| crystal | system | functional | remark | lower bound on log10(r_uptake on Mo(110) / r_uptake on SiO2) at 250 °C | lower bound on log10(r_uptake on Mo(110) / r_uptake on SiO2) at 400 °C | lower bound on log10(r_uptake on Mo(110) / r_uptake on SiO2) at 550 °C | upper bound for the uptake rate on Mo(110) relative to that on SiO2, as log10, at 250 °C | upper bound for the uptake rate on Mo(110) relative to that on SiO2, as log10, at 400 °C | upper bound for the uptake rate on Mo(110) relative to that on SiO2, as log10, at 550 °C |
|---|---|---|---|---|---|---|---|---|---|
| bare Mo(110) versus amorphous SiO2 with 4.1 OH per nm² | initial uptake of MoCl5 after the inhibitor acetylacetone (enol) (100 Pa; a full layer wherever it stays), precursor at 10 Pa | transition-state theory on optB88-vdW//r2SCAN+rVV10 (no better than guessing on published processes) | r2SCAN+rVV10 missed its lab check on sticking probabilities; first steps on ideal surfaces, not a film's selectivity; one patch of a glass that a learned potential made; the limits are for a further step that takes 1 s or no time; the slab has a lower form; this approach missed its lab check on selectivity; uptake on Mo(110) is rough; uptake on SiO2 may be too low | -4.6 | -7.3 | -8.6 | 0.0 | -1.3 | -1.2 |